| Formula | Case | Method | Remark | Result |
|---|---|---|---|---|
| methylated amorphous SiO2 (a model of SiOCH), with 2.8 Si-CH3 and 1.4 OH per nm², carrying the product of O-H* + WF6 → O-WF5* + HF | reaction WF5* + H2 → WHF4* + HF, 1.45 nm² cell, gas at 10 Pa | transition-state theory on HSE06-D3(BJ)//r2SCAN+rVV10 | not checked against measurements; one patch of a glass that a learned potential made; the slab may have a lower form | Arrhenius activation energy at 250 °C, relative to the adsorbed state 1.78 eV; base-10 logarithm of the unimolecular rate constant from the adsorbed state in s⁻¹ at 250 °C -7.8; log kb (base 10, backward reaction, s⁻¹) at 250 °C 8.8; lg of the reactive collision probability at the surface at 250 °C -19.9 |
| amorphous HfO2 surface bearing 6.7 OH groups per nm² | reaction OH* + Hacac → acac* + H2O (Hacac = acetylacetone (enol)), surface cell area 1.19 nm², p = 10 Pa | transition-state theory on rev-vdW-DF2//r2SCAN+rVV10 | this method missed its lab check on sticking probabilities; one patch of a glass that a learned potential made | Arrhenius activation energy at 250 °C, relative to the adsorbed state 0.38 eV; base-10 logarithm of the unimolecular rate constant from the adsorbed state in s⁻¹ at 250 °C 9.1; log kb (base 10, backward reaction, s⁻¹) at 250 °C 10.8; lg of the reactive collision probability at the surface at 250 °C 0.0 |
| clean Ru(0001) | reaction Hf(NMe2)4 → C8H23HfN4* + H* (by C-H scission; Hf(NMe2)4 = tetrakis(dimethylamido)hafnium) at a full inhibitor layer of 3-hexyne (bound by hexyne → C6H9* + ½ H2; 3.2 per nm²), surface cell area 1.57 nm², p = 10 Pa | transition-state theory on rev-vdW-DF2//r2SCAN+rVV10 | not checked against measurements; with estimated vibrations | Arrhenius activation energy at 250 °C, relative to the adsorbed state 1.79 eV; base-10 logarithm of the unimolecular rate constant from the adsorbed state in s⁻¹ at 250 °C -8.7; lg of the reactive collision probability at the surface at 250 °C -21.7 |
| clean W(110) | reaction MoO2(acac)2 → C10H13MoO6* + H* (by C-H scission; MoO2(acac)2 = bis(acetylacetonato)dioxomolybdenum) at a full inhibitor layer of aniline (bound by aniline → C6H6N* + ½ H2; 2.0 per nm²), less one molecule per cell,, surface cell area 1.48 nm², p = 10 Pa | transition-state theory on optB88-vdW//r2SCAN+rVV10 | not checked against measurements; with estimated vibrations | Arrhenius activation energy at 250 °C, relative to the adsorbed state 0.30 eV; base-10 logarithm of the unimolecular rate constant from the adsorbed state in s⁻¹ at 250 °C 10.2; log kb (base 10, backward reaction, s⁻¹) at 250 °C 4.3; lg of the reactive collision probability at the surface at 250 °C 0.0 |
| TiN(100) (clean surface) | reaction Zr(NMe2)4 → C8H23N4Zr* + H* (by C-H scission, on the surface's metal atoms; Zr(NMe2)4 = tetrakis(dimethylamido)zirconium) at a full inhibitor layer of aniline (bound by aniline → C6H6N* + ½ H2; 4.5 per nm²), surface cell area 1.78 nm², p = 10 Pa | transition-state theory on r2SCAN+rVV10 | not checked against measurements; a higher saddle may lie on the way; an unconfirmed saddle; its electronic state is in doubt; with estimated vibrations | Arrhenius activation energy at 250 °C, relative to the adsorbed state 2.87 eV; log₁₀ of the Arrhenius prefactor for the surface reaction starting from the adsorbed state, in s⁻¹, at 250 °C 7.4; base-10 logarithm of the unimolecular rate constant from the adsorbed state in s⁻¹ at 250 °C -20.2 |
| a-Si3N4 surface bearing 4.3 NH2 groups and 4.3 NH groups per nm² | reaction N-H* + MoO2Cl2 → N-MoO2Cl* + HCl at a full inhibitor layer of 2,2,6,6-tetramethyl-3,5-heptanedione (enol) (bound by Hthd + NH2* → C11H19O2* + NH3; 1.7 per nm²), less one molecule per cell,, surface cell area 1.16 nm², p = 10 Pa | transition-state theory on optB88-vdW//r2SCAN+rVV10 | not checked against measurements; its edge-sharing tetrahedra may be unusually reactive; one patch of a glass that a learned potential made; the reference layer relaxed to a lower form; the slab has a lower form; with estimated vibrations | Arrhenius activation energy at 400 °C, relative to the adsorbed state 1.06 eV; base-10 logarithm of the unimolecular rate constant from the adsorbed state in s⁻¹ at 400 °C 5.3; log kb (base 10, backward reaction, s⁻¹) at 400 °C 10.1; Arrhenius activation energy of the gaseous product's desorption step, 400 °C 0.44 eV; log10 of the desorption rate constant of the gaseous product in s⁻¹ at 400 °C 11.8; lg of the reactive collision probability at the surface at 400 °C -3.0 |
| amorphous Al2O3 surface bearing 7.2 OH groups per nm² | reaction O-H* + MoCl5 → O-MoCl4* + HCl at a full inhibitor layer of butyl(dimethylamino)dimethylsilane (bound by SiMe2(nBu)(NMe2) + H* → SiC6H15* + C2H7N; 2.7 per nm²), less one molecule per cell,, surface cell area 1.11 nm², p = 10 Pa | transition-state theory on rev-vdW-DF2//r2SCAN+rVV10 | not checked against measurements; an unconfirmed saddle; one patch of a glass that a learned potential made; the reference layer relaxed to a lower form; the slab has a lower form; with estimated vibrations | Arrhenius activation energy at 400 °C, relative to the adsorbed state 1.13 eV; base-10 logarithm of the unimolecular rate constant from the adsorbed state in s⁻¹ at 400 °C 4.8; lg of the reactive collision probability at the surface at 400 °C -6.5 |
| clean Mo(110) | reaction MoO2Cl2 → MoO2Cl* + Cl* at a full inhibitor layer of ethanethiol (bound by EtSH → C2H5S* + ½ H2; 5.9 per nm²), less one molecule per cell,, surface cell area 1.54 nm², p = 10 Pa | transition-state theory on r2SCAN+rVV10 | not checked against measurements; from a constrained structure, not a true saddle; the adsorbed precursor is ionized, so this holds only at about one per cell; the rate leaves out the wait in a deeper state, so may be far too fast; the top may be a constrained point on the way into the layer; with estimated vibrations | Arrhenius activation energy at 400 °C, relative to the adsorbed state 0.07 eV; log₁₀ of the Arrhenius prefactor for the surface reaction starting from the adsorbed state, in s⁻¹, at 400 °C 12.2; base-10 logarithm of the unimolecular rate constant from the adsorbed state in s⁻¹ at 400 °C 11.6 |
| clean Cu(111) | reaction RuO4 → RuO3* + O* at a full inhibitor layer of 1,2,4-triazole (bound by triazole → C2H2N3* + ½ H2; 5.4 per nm²), less one molecule per cell,, surface cell area 1.48 nm², p = 10 Pa | transition-state theory on optB88-vdW//r2SCAN+rVV10 | not checked against measurements; an unconfirmed saddle; the inhibitors move aside, over an unknown barrier; with estimated vibrations | Arrhenius activation energy at 250 °C, relative to the adsorbed state 1.12 eV; base-10 logarithm of the unimolecular rate constant from the adsorbed state in s⁻¹ at 250 °C 2.4; log kb (base 10, backward reaction, s⁻¹) at 250 °C 10.1; log₁₀ of the forward reaction rate per surface site (s⁻¹) at 250 °C, back reaction ignored 2.4 |